DFT results

| compound | system | functional | remark | unit-cell edge length a [Å] | cell length c [Å] |
|---|---|---|---|---|---|
| layered hexagonal GaN doped with 33.3 cat% Yb, held flat | zero external stress, random alloy modelled by one Ga32Yb16N48 SQS | r²SCAN+rVV10 | not checked against measurements | 3.515 | 4.711 |